Computed values

FePtO2 in R-3m by r²SCAN+U => net moment 0.00 μB per atom
Na₂Pb₃Cl₈ in C2/m, No. 12 by r²SCAN+rVV10 => largest acousto-optic figure of merit for longitudinal sound 75.18 10⁻¹⁵ s³/kg, largest Brillouin figure n⁷p²/ρv 635 10⁻⁹ m² s/kg, change of the mean refractive index with pressure 34.99 10⁻³ per GPa, largest stress-optic coefficient 57.92 per TPa
RbBaSnNbO₆ in P4/nmm, No. 129 by DFT (r2SCAN) => net moment 0.00 μB per atom
Ni₆CrO₈ in Immm, No. 71 by r²SCAN+U+rVV10 => volume 9.4 Å³ per atom
ScCrS₃ in P6₃22, No. 182 by hybrid DFT (HSE06) => theoretical band gap 1.97 eV
LiCa₃Al₆O₁₂ in Cmm2, No. 35 by r²SCAN, quasi-harmonic to first order => mean linear thermal expansion at 300 K by r2SCAN 4.4 10⁻⁶/K, mean linear thermal expansion from 300 to 1000 K by r2SCAN 6.4 10⁻⁶/K, mean Grüneisen parameter at 300 K by r2SCAN 0.34, thermal pressure coefficient at 300 K by r2SCAN 0.58 MPa/K
Gd2CuTiO6 in Pmc21 by r²SCAN+U => energy of formation -3.09 eV per atom
Li2I3 in C2/m by r²SCAN+D4 (remark: without LO-TO splitting) => top optical phonon 244 cm⁻¹
LuHfOsB2 in P4/mbm by DFT (r2SCAN) => energy of formation -0.70 eV per atom
Pd₅Zn₂In₂ in P3̄m1, No. 164 by DFT (r2SCAN) => density 10.48 g/cm³, energy above competing phases 101 meV/atom, cohesive energy 3.63 eV/atom, states at Fermi level 0.38 per eV per atom
3R-CuRhO₂, gap: HSE06, wavelength: 193, period: 100, width: 30, height: 150 by Meep, on r²SCAN with the gap of HSE06 => wire-grid extinction ratio at 193 nm 12.7 dB, wire-grid transmittance at 193 nm 24 %
Rb24Th12Se37 in P1 by r²SCAN+rVV10 => volume 34.2 Å³ per atom